DFT results

compound & symmetry & case & theory & substitution energy [eV] \\
\hline
Hf2PtAl2 & P4/mbm, no. 127 & zinc on the aluminum site, sublattice concentration 1/16 & PBEsol & 0.64 \\
MgPt6Bi & P4/mmm, no. 123 & cobalt on the platinum site (next to 4 Mg and 8 Pt), sublattice concentration 1/24 & PBEsol & 0.82 \\